{"formula": "interstitial N at the Σ5 (210)[001] symmetric tilt grain boundary in L12 Al3Sc", "case": "most stable site, one solute atom per 1.12 nm²", "xc": "r2SCAN", "shortest N–Al interatomic distance involving the solute [angstrom]": 1.93, "shortest N–Sc interatomic distance involving the solute [angstrom]": 2.17, "V_Voronoi of the N solute [Å^3]": 10.9}
{"formula": "N_i at the Al3Sc(111)/Ti(0001) CSL interface", "case": "most stable site, solute coverage 1 per 0.87 nm², surface-cell ratio 1:4, rotation angle 0°, Ti strain -1.6% and -1.6%", "xc": "r2SCAN", "remark": "an idealized interface, with no sites tried inside the Ti", "shortest N–Al interatomic distance involving the solute [angstrom]": 1.99, "shortest N–Ti interatomic distance involving the solute [angstrom]": 2.07, "shortest N–Sc interatomic distance involving the solute [angstrom]": 2.15, "V_Voronoi of the N solute [Å^3]": 8.8}
{"formula": "nitrogen interstitial impurity at the Σ3 (111)[1-10] symmetric tilt grain boundary of CsCl-type RuAl", "case": "most energetically favourable site, 1 impurity atom per 0.62 nm²", "xc": "r2SCAN", "shortest N–Al interatomic distance involving the solute [angstrom]": 1.84, "shortest N–Ru interatomic distance involving the solute [angstrom]": 2.02, "atoms-in-molecules (AIM) charge of the N solute atom [e]": -1.75, "V_Voronoi of the N solute [Å^3]": 9.7}
{"formula": "N segregant at the Al-terminated Ir(111)/α-Al2O3(0001) coincidence interface", "case": "site of lowest segregation energy, one solute atom per 0.77 nm², near-coincidence match of 3:1 surface cells, in-plane rotation 30°, misfit accommodated by straining Al2O3 -1.1% and -1.1%", "xc": "r2SCAN", "remark": "an idealized interface, with no sites tried inside the Al2O3", "shortest N–Al interatomic distance involving the solute [angstrom]": 1.82, "shortest N–Ir interatomic distance involving the solute [angstrom]": 1.91, "atoms-in-molecules (AIM) charge of the N solute atom [e]": -1.16, "V_Voronoi of the N solute [Å^3]": 9.9}
{"formula": "nitrogen interstitial impurity at the Σ3 (112)[1-10] symmetric tilt grain boundary of CsCl-type RhAl", "case": "most energetically favourable site, 1 impurity atom per 0.87 nm²", "xc": "r2SCAN", "shortest N–Al interatomic distance involving the solute [angstrom]": 1.88, "shortest N–Rh interatomic distance involving the solute [angstrom]": 2.07, "atoms-in-molecules (AIM) charge of the N solute atom [e]": -2.04, "V_Voronoi of the N solute [Å^3]": 8.7}
{"formula": "interstitial N at the metastable form of the coincidence interface of Al-terminated θ-CuAl2(001) with N-terminated WC-type TaN(0001)", "case": "site of lowest segregation energy, one solute atom per 1.08 nm², near-coincidence match of 3:15 surface cells, in-plane rotation 15°, misfit accommodated by straining TaN 0.1% and -3.7%", "xc": "r2SCAN", "remark": "an idealized interface, with no sites tried inside the TaN; the clean interface may be only metastable; a lower structure may exist", "shortest N–Al interatomic distance involving the solute [angstrom]": 1.79, "V_Voronoi of the N solute [Å^3]": 10.0}
{"formula": "interstitial N at the metastable form of the coincidence interface of Al3Sc(111) with N-terminated wurtzite AlN(000-1)", "case": "most stable site, one solute atom per 1.16 nm², matched at 4:13 surface cells, rotated by 13.9°, AlN strained by 3.2% and 3.2%", "xc": "r2SCAN", "remark": "an idealized interface, with no sites tried inside the AlN; the clean interface may be only metastable", "shortest N–Al interatomic distance involving the solute [angstrom]": 1.93, "shortest N–Sc interatomic distance involving the solute [angstrom]": 2.02, "atoms-in-molecules (AIM) charge of the N solute atom [e]": -2.00, "V_Voronoi of the N solute [Å^3]": 12.6}